{"compound": "2-atom Ru cluster on CH3-terminated Si(111), with one CH3 per top-layer Si atom", "method": "r²SCAN+rVV10", "remark": "this method missed its lab check; reactions weren't searched for, so a lower one may exist", "ΔE (surface-bond-breaking vs lowest-energy intact configuration) [eV]": 1.73}
{"compound": "Co4 adsorbed on clean wurtzite ZnO(10-10)", "method": "r²SCAN+rVV10", "remark": "this method missed its lab check; reactions weren't searched for, so a lower one may exist", "ΔE (surface-bond-breaking vs lowest-energy intact configuration) [eV]": -0.54}
{"compound": "a 6-atom Ru cluster on hydroxylated monoclinic HfO2(-111), with 2.3 terminal OH and 2.3 bridging OH per nm²", "method": "r²SCAN+rVV10", "remark": "this method missed its lab check; reactions weren't searched for, so a lower one may exist", "ΔE (surface-bond-breaking vs lowest-energy intact configuration) [eV]": -0.44}
{"compound": "Al_n cluster (n = 3) on silylated α-cristobalite SiO2(101) (OSiMe3 coverage 2.4 nm⁻², OH coverage 2.4 nm⁻²)", "method": "r²SCAN+rVV10", "remark": "this method missed its lab check; reactions weren't searched for, so a lower one may exist", "ΔE (surface-bond-breaking vs lowest-energy intact configuration) [eV]": -2.28}
{"compound": "cluster of 3 Nb atoms on the clean β-Mo2N(001) surface", "method": "PBEsol", "remark": "the same calculation in r2SCAN+rVV10 missed its lab check; reactions weren't searched for, so a lower one may exist", "ΔE (surface-bond-breaking vs lowest-energy intact configuration) [eV]": -0.51}
{"compound": "Mn_5/θ-TaN(0001) with 1 ML NH occupying the next N sites", "method": "PBEsol", "remark": "an idealized termination; the same calculation in r2SCAN+rVV10 missed its lab check; reactions weren't searched for, so a lower one may exist", "ΔE (surface-bond-breaking vs lowest-energy intact configuration) [eV]": -4.81}
{"compound": "3-atom Re cluster on the bare GaAs(110) surface", "method": "r²SCAN+rVV10", "remark": "this method missed its lab check; reactions weren't searched for, so a lower one may exist", "ΔE (surface-bond-breaking vs lowest-energy intact configuration) [eV]": -0.93}
{"compound": "supported niobium cluster of 3 atoms on uncovered CoSi2(111) (Si-Co-Si trilayer-terminated)", "method": "r²SCAN+rVV10", "remark": "this method missed its lab check; reactions weren't searched for, so a lower one may exist", "ΔE (surface-bond-breaking vs lowest-energy intact configuration) [eV]": -1.39}